Formula; Space group; Theory; Remark; Energy of formation [eV/atom]
HfCu2; P6/mmm, hexagonal; r2SCAN+SOC; doubtful: it includes the strain energy of another functional's geometry; -0.14
BaCu2AgIn; I4mm, tetragonal; SCAN+rVV10; doubtful: it includes the strain energy of another functional's geometry; -0.12
Au4ZnGe; Fddd, orthorhombic; vdW-DF2; doubtful: it includes the strain energy of another functional's geometry; 0.21
Cu3NiAl6; Amm2, orthorhombic; rev-vdW-DF2; doubtful: it includes the strain energy of another functional's geometry; -0.20
SrBi2HfS5O; P1, triclinic; BEEF-vdW; doubtful: it includes the strain energy of another functional's geometry; -1.34
CsKRhF6; P3m1, trigonal; r2SCAN meta-GGA; -; -2.45
MgZn2SSe2; I-4m2, tetragonal; r2SCAN+SOC; doubtful: it includes the strain energy of another functional's geometry; -1.08
AgCuAl2Te4; I-42m; MACE-MPA-0 (machine-learned potential); -; -0.35
Cd2HgSeTe2; Cm, monoclinic; DFT (PBEsol); -; -0.34
MgZn2NiO4; Cmmm, orthorhombic; r2SCAN meta-GGA; -; -1.79
NaLiMnI2Br2; C2, monoclinic; r2SCAN meta-GGA; -; -1.44
Al8N4As3P; Cm, monoclinic; DFT (PBEsol); -; -0.68